At the r2SCAN meta-GGA level, an In atom (bonded to 5 O; 3.25 Å from the defect) at interstitial H (charge +1; as a hydroxyl; nearest metals Ga at 2.3 Å, Ga at 2.7 Å, Zn at 2.7 Å, In at 2.8 Å and Zn at 3.0 Å) in amorphous InGaZnO$_4$ generated with a cooling rate of 270 K/ps (remark: such values missed their lab check, which had only other elements; a learned potential made the glass) shows a ¹¹⁵In quadrupole coupling C_Q (eQV_zz/h) of 188 MHz and a η$_Q$ of 0.83.